Computed values

At the r2SCAN+rVV10 level, tBuCOOH adsorbed on Si0.5Ge0.5(100)-(2×1), with one H on each dimer atom (adsorbed as the whole molecule, 0.82 per square nanometre) (remark: one random arrangement of the alloy; at best metastable, as a reacted form is lower in r2SCAN+rVV10) shows a Bader charge on the adsorbate (net, positive for electron loss) of -0.03 e and an adsorption-induced change in vacuum level, ΔE_vac of -0.41 eV.
According to r2SCAN+rVV10, the reaction Hf-N-H* + SiH2Cl2 → Hf-N-SiH2Cl* + HCl (next cycle's ligand exchange; following N-H* + HfCl4 → N-HfCl3* + HCl and then N-HfCl3* + NH3 → N-HfCl2(NH2)* + HCl and then N-HfCl2(NH2)* + NH3 → N-HfCl(NH2)2* + HCl and then N-HfCl(NH2)2* + NH3 → N-Hf(NH2)3* + HCl; the grafted Hf is bonded to one N and two NH2 of the surface) on β-phase Si₃N₄(0001) with surface group densities of 6.0 nm⁻² (NH₂) and 6.0 nm⁻² (NH) (1.50 nm² surface cell) (remark: other bonds change too; the saddle covers only part of the step) has a R(Si-N) in the transition-state geometry, new bond of 1.71 angstrom, a R(N-H) in the transition-state geometry, bond broken of 1.71 angstrom, a R(Si-Cl) in the transition-state geometry, bond broken of 2.94 angstrom and a lower limit of the transition-state imaginary frequency of 48 cm^-1.
At the HSE06 + transition-state theory with a kT/h prefactor level, a threefold-coordinated Si atom (two Si neighbors, one Ge neighbor, one dangling bond) near the interface of nitrided SiO₂ on Si₀.₇₅Ge₀.₂₅(110) strained to the in-plane lattice constant of Si (0.6 Å into the Si0.75Ge0.25 from interface 1, total charge 0, reaction: Si• + H2 → Si-H + H) (remark: one path at one site in one model; the released atom ends up bonded, not free; an end point may not be fully relaxed; more than one step, with one saddle converged; this method missed its lab check) shows a log10(k_f/s⁻¹) with zero-point energy correction at 125 °C of 2.6 and a log10(k_f/s⁻¹) with zero-point energy correction at 400 °C of 7.0.
According to r2SCAN meta-GGA, an O atom (bonded to 3 Ga; 2.77 Å from the defect) at an O vacancy holding two H (charge +2; as one H on metal and a hydroxyl; the missing O was bonded to 3 Ga; nearest metals Ga at 1.8 Å, Ga at 1.8 Å, Ga at 2.6 Å, Ga at 3.1 Å and Ga at 3.5 Å) in amorphous-phase Ga₂O₃ (remark: not checked against measurements; a learned potential made the glass; without the cell's charged background, about 0.2 eV higher per unit of positive charge; with the core hole its sign may differ) has an initial-state oxygen 1s core-electron binding energy minus its mean value in the film without defects of 0.43 eV and an initial-state contribution to the O 1s binding energy shift, referenced to the same atom with no defect present of 0.23 eV.
At the HSE06 on r2SCAN geometries level, an O atom (bonded to 3 In; to 4 In without the defect; 3.50 Å from the defect) at interstitial H (charge +1; as a hydroxyl; nearest metals In at 2.7 Å, In at 2.8 Å, In at 2.8 Å, In at 3.0 Å and In at 3.0 Å) in a-In-Ga-O (cation ratio In:Ga = 3:1) (remark: such values missed their lab check; a learned potential made the glass; includes a lasting rearrangement of the glass) shows a ¹⁷O C_Q of -3.89 MHz.
According to transition-state theory on rev-vdW-DF2//r2SCAN+rVV10, the reaction O-H* + AlMe3 → O-AlMe2* + CH4 (AlMe3 = trimethylaluminium) at a full inhibitor layer of acetic acid (bound by AcOH + OH* → C2H3O2* + H2O; 5.4 per nm²), less one molecule per cell, on OH-terminated amorphous Al₂O₃ (7.2 OH nm⁻²) (1.11 nm² surface unit cell, gas-phase pressure of 10 Pa) (remark: not checked against measurements; an unconfirmed saddle; one patch of a glass that a learned potential made; the reference layer relaxed to a lower form; the slab has a lower form; with estimated vibrations) has an E_a(from adsorbed state, 250 °C) in the Arrhenius rate law of 0.97 eV, a log10 k_fwd (k_fwd in s⁻¹, adsorbed reactant) at 250 °C of 3.7, a log10 k_r (reverse reaction, k_r in s⁻¹) at 250 °C of -6.0 and a log10 of the reaction probability at 250 °C of -3.9.
At the DFT (PBEsol) level, La/Nb co-substituted Pca2₁ ZrO₂ (La on 6.25% of cation sites, Nb on 6.25% of cation sites) (stress-free, Zr₂₈La₂Nb₂O₆₄ SQS supercell, one configuration) (remark: not checked against measurements) shows a direction-averaged optical permittivity of 5.60.
At the r2SCAN ΔSCF on r2SCAN+rVV10 geometries level, a surface Hf atom (bonded to 6 O, and to F of the adsorbate; 3.3 Å below the adsorbate-free surface's top heavy atom; one of 2 alike) beside reacted F2 (split into 2 × F (on Hf)) on amorphous HfO₂ with a surface OH density of 6.7 nm⁻² (surface coverage 0.84 nm⁻²) (remark: its lab check passed, but had no case like this; one small patch, and a learned potential made the glass; other products may be lower; less sure for a transition metal in a compound) shows a binding energy offset of the hafnium 4f7/2 photoemission peak from the substrate's own peak of 0.32 eV, a Hf 4f7/2 XPS shift due to initial-state effects, measured from the substrate's own peak of 0.19 eV and a core-hole screening contribution to the Hf 4f7/2 BE shift relative to the substrate signal of 0.13 eV.
At the optB88-vdW//rev-vdW-DF2 level, TaCp(CO) adsorbed on Al-terminated Al3Ta(110) (remark: the same calculation in rev-vdW-DF2 missed its lab check) shows a formation energy taking Ta(s), CH₄(g), H₂O(g) and H₂(g) as the reference states of 5.53 eV.
According to r2SCAN+rVV10, a short-circuited thin-film capacitor of (001)-oriented P4mm PbTiO₃ contacted by the SrO planes of two SrRuO₃(001) electrodes (17 cation planes thick, ending in TiO2, cubic perovskite SrRuO3 strained to fit the film, abrupt single-domain model, with Hf in place of all the outermost cations at its top interface, polarized toward the top interface, planes counted from the interface that the polarization points away from) (remark: not checked against measurements) has an average cation charge from Bader analysis in cation layer 7 of 2.31 e, an average cation charge from Bader analysis in cation layer 8 of 1.44 e, an average cation charge from Bader analysis in cation layer 9 of 2.31 e, an average cation charge from Bader analysis in cation layer 10 of 1.44 e, an average cation charge from Bader analysis in cation layer 11 of 2.31 e and an average cation charge from Bader analysis in cation layer 12 of 1.44 e.
At the harmonic transition-state theory on rev-vdW-DF2 level, N₂H₄(a) → NH₂NH(a) + H(a) on the Rh(111) surface with a preadsorbed chlorine density of 6.0 atoms/nm² (surface cell area 1.01 nm²) (remark: this method missed its lab check on clean surfaces' barriers; any barrier to entering the layer is left out) shows a log10(s_r) at 300 °C, with s_r the reactive sticking coefficient without blocking by the layer of 0.0.
According to RPBE//rev-vdW-DF2, the reaction cyclo[CH(SiCl3)CHCHCHCH]* → cyclo[CH(SiCl2)CHCHCHCH]* + Cl* on Ni/Si-terminated NiSi(111) has an intrinsic activation energy of the surface step, from the adsorbed reactant of 1.30 eV and an apparent activation barrier, referenced to the gas-phase reactant of 0.74 eV.
At the DFT (PBEsol) level, orthorhombic CuHf₂Ge₄ (#63) (r2SCAN-relaxed structure, c < a < b) shows a G/A (ballistic) across (001) of 0.375 ×10¹⁵ S/m², a G/A (ballistic) across (100) of 0.403 ×10¹⁵ S/m², a G/A (ballistic) across (010) of 0.190 ×10¹⁵ S/m², a G/A (ballistic) across (110) of 0.401 ×10¹⁵ S/m², a G/A (ballistic) across (101) of 0.357 ×10¹⁵ S/m² and a G/A (ballistic) across (011) of 0.374 ×10¹⁵ S/m².
According to r2SCAN-D4//ωB97X-D3(BJ), the gas-phase dissociative electron attachment e⁻ + HfCl2(NMe2)2 → HfCl2(NMe2) + NMe2⁻ (remark: not checked against measurements) has a thermochemical threshold E_th(0 K) of 3.53 eV.
At the r2SCAN+rVV10 on rescaled rev-vdW-DF2 geometries level, N-substituted RuAl(100) (Al-terminated, one Al → N, site depth 5.8 Å) (N displaced from the lattice site after relaxation) (remark: the same calculation in rev-vdW-DF2 missed its lab check on pure metals) shows a substitution energy of N for Al (N referenced to gas-phase NH₃ minus 3/2 H₂, Al to solid Al) of 4.97 eV.
According to ωB97M-V//ωB97X-D3(BJ), the dissociation of BBr₃(CO)⁻ into BBr₂(CO)⁻ and Br in the gas phase (remark: not checked against measurements) has a fragmentation energy at 0 K of 2.75 eV.
According to r2SCAN+rVV10, C2H6 adsorbed on Si(111), with one H on each top Si atom (coverage 0.87 per nm², intact) has a deformation energy of the surface of 0.00 eV, a distortion energy of the adsorbate, E_dist,ads of 0.00 eV, an interaction energy of adsorbate and substrate frozen in their adsorbed geometries of -0.14 eV and a nonlocal vdW term of the adsorption energy of -0.12 eV.
At the r2SCAN+rVV10//rev-vdW-DF2 level, the reaction CH3C(C)CHC(C)CH2* → CH3C(C)CH* + CH2CC* on Ru(10-15) (remark: not checked against measurements) shows a ΔE of reaction with adsorbates at infinite separation of 0.21 eV.
At the LC-ωPBE-D3(BJ)/SMD//B3LYP-D4 level, the aqueous cleavage of the B-O bond of [BF3-OH]⁻ by HF with H3O⁺ (direct mechanism with no adduct intermediate, 3 additional explicit waters, preformed etchant complex at 1 mol/L) (remark: this method missed its lab check) shows a Δ‡G at 25 °C (greatest increase from the reactants or any preceding local minimum) of 94.0 kJ/mol and a log10 of the per-bond transition state theory rate in s⁻¹ at 25 °C with 1 M preformed etchant complex of -3.7.
At the HSE06 hybrid DFT level, the Ga-C pair (Ga_Si–C_O) in alpha-quartz silicon(IV) oxide (#154) (charge 0, spin 1/2, about C1 symmetry, nucleus: Si with 3 O at 1.61 to 1.62 Å and 1 C at 1.83 Å, 1.83 Å from the atom with the most spin) shows a spin density integrated over the atom's Voronoi cell of 0.030 electrons, a s-orbital spin population in the atom's PAW sphere of -0.005 electrons, a N_p↑ − N_p↓ in the atom's PAW sphere of -0.001 electrons and a d contribution to the site's PAW-sphere spin magnetisation of 0.011 electrons.
According to RPBE-D3//r2SCAN+rVV10, AlCl₃ on Cl-terminated Ge(111), all top-layer Ge dangling bonds capped by Cl (adsorbed as the whole molecule, 0.80 per square nanometre) (remark: not checked against measurements) has an energy of adsorption from half an isolated Al₂Cl₆ molecule of 0.31 eV.
At the HSE06 on r2SCAN+rVV10 geometries level, a freestanding (001)-oriented Hf₀.₅Zr₀.₅O₂ thin film 6 cation layers thick, cut from the ferroelectric orthorhombic Pca2_1 phase (polar axis c, Hf and Zr in alternate planes, at -1.5% biaxial strain, bare, faces named by its polarization as cut) (remark: not checked against measurements; the film left that phase as it relaxed, and what it became depends on the search; the k-mesh can miss a band edge) shows a surface ionization energy at the positive end of the polarization of 8.19 eV, an E_vac − E_VBM at the negative polar surface of 8.19 eV, an electron affinity (positive polarization face) of 2.88 eV, a P− surface electron affinity of 2.89 eV and a calculated band-gap energy (counting any surface states) of 5.31 eV.
At the r2SCAN+rVV10 level, perovskite-phase PbTiO₃ ((001) film at +3% biaxial strain, space group Pmc21) (remark: not checked against measurements; functionals give different space groups) shows a relative contribution of O orbitals to the VB edge of 0.65, a relative contribution of Pb orbitals to the VB edge of 0.34, a Ti weight at the conduction band minimum (CBM) of 0.91 and an O weight at the conduction band minimum (CBM) of 0.09.
According to ωB97M-V/SMD//B3LYP-D4, the aqueous oxidation of the Si-Ge bond of SiH2(GeH3)-GeH3 (a cluster model of SiGe) by peracetic acid with HF (3 extra waters included explicitly, relative to the preassociated etchant at 1 M, single-step oxidation path) (remark: this method missed its lab check) has a reactant-complex free energy at 25 °C, referenced to the free reactants of 21.1 kJ/mol, a Gibbs energy of the transition state relative to the separated reactants (Si-O forms, Ge-O forms, Si-Ge breaks, O-O breaks and 2 H transfers, 25 °C) of 118.7 kJ/mol and a relative Gibbs energy of the post-reaction complex (25 °C, separated reactants as zero) of -406.9 kJ/mol.